First-principles data

CuSe2Cl (space group P2_1/c), two-dimensional structure, 3 layers by HISS+SOC => CBM depth below vacuum 4.88 eV
GaIn2Mg6 (space group Immm) by DFT (r2SCAN) => enthalpy of formation -0.09 eV atom⁻¹
BiSb2GaSe6 (space group Cm), sheet, 1 layer by BEEF-vdW => calculated direct gap Eg,dir 0.830 eV
Ti9ScAl26 (space group I4/mmm) by r2SCAN+rVV10 => DOS near EF (about ±0.4 eV) 0.472 states/eV per atom